First-principles data

| formula | space group | method | remark | average distance from Cr to its 4 nearest neighbors [Å] |
|---|---|---|---|---|
| Sr4CrFeO6 | C2/m | DFT-r2SCAN | not the ground state | 2.002 |